WC gives InAl₃O₆ (Cm, no. 8) (-2.25% biaxial strain in the (100) plane) an average electron effective mass of 0.35 m0.

PBE gives GeCP₂H₅I₃ (Amm2, no. 38) a cell volume per atom of 28.0 A^3/atom.

SevenNet-l3i5 (machine-learned potential) predicts that Na₄RuIrO₆ (C2, no. 5) (remark: without LO-TO splitting) has a highest-frequency Γ mode without LO–TO splitting of 515 cm^-1.

PBEsol predicts that ZrTiO₄ (C2/m, no. 12) has a unit-cell parameter a of 12.71 Å, a unit-cell parameter b of 3.867 Å, a unit-cell edge length c of 6.769 Å, a crystallographic density Dx of 4.239 g/cm^3, a mean nearest-neighbour distance of 1.910 Å and a ∠(a, c) of the conventional cell of 107.0 °. Experimentally, ZrTiO4 (orthorhombic, Pbcn) has a density of 5.15 g/cm³ (theoretical density from unit cell).

PBE+U predicts that NaCoPbO₄ (Cmcm, no. 63) has a largest atomic spin magnetic moment of 2.910 μB.

r²SCAN gives Al₃Ga₂As₃Sb₂ (R3m, no. 160) a cell volume per atom of 25.3 A^3/atom.

PBEsol predicts that Ca3P4 (Fdd2) has a cell volume per atom of 21.6 A^3/atom.

LDA (VWN) gives Ni₃Cu₃Sn₂ (R3m, no. 160) (at 4.5 GPa) a mean density of states in a window of roughly ±0.2 eV centred on EF of 0.439 states/eV per atom.

PBEsol predicts that CuNiMn4O8 (F-43m) has a formation energy from the elements of -1.49 eV atom⁻¹.

HSE06 gives cubic BAs (F-43m, no. 216) a calculated energy gap of 1.86 eV. When it is measured, the band gap is 1.82 eV (zincblende).

optB86b-vdW gives vacancy-ordered double perovskite Rb₂WCl₆ (-3% biaxial strain in the (111) plane, other dimensions held) a mean density of states in a window of roughly ±0.2 eV centred on EF of 1.066 states/eV per atom.

PBE+D3(BJ) predicts that W₃MoSe₈ (Imm2, no. 44) (+0.5% biaxial strain in the (001) plane) has a directionally averaged hole effective mass (harmonic mean) of 0.872 m0, a strain energy per atom of 0.349 meV atom⁻¹ and an average of the two in-plane principal stresses (tension taken as positive) of 0.669 GPa.